DFT results

Within HSE06 ΔSCF on r2SCAN+rVV10 geometries, a surface Zn atom (bonded to 3 O, and to N of the adsorbate; 1.6 Å below the adsorbate-free surface's top heavy atom) beside intact adsorbed pyridine on clean a-InGaZnO4 slab (coverage 0.86 per nm²) (remark: its lab check passed, but had no case like this; one small patch, and a learned potential made the glass; its calibration, in a metal, may not carry over) is found to have a Zn 2p3/2 core-electron binding energy (CEBE) from the adsorbate-free substrate's vacuum level on a scale anchored to one measured line of 1027.47 eV. A Zn atom (in C2H5Zn; bonded to C, and to 2 O of the surface) of the adsorbed product of the step O-H* + ZnEt2 → O-ZnEt* + C2H6 on ZnO(0001) (wurtzite, hydroxylated, 5.6 bridging OH/nm²) (coverage 0.92 per nm²) was studied in r2SCAN ΔSCF on r2SCAN+rVV10 geometries (remark: its lab check passed, but had no case like this; the slab has an unscreened polarization field; the slab's own field lowers the top's lines by roughly 0.2 eV against the substrate's; its calibration, in a metal, may not carry over; the product may have lower forms), where its Zn 2p3/2 core-electron binding energy (CEBE) from the adsorbate-free substrate's vacuum level on a scale anchored to one measured line equals 1024.80 eV.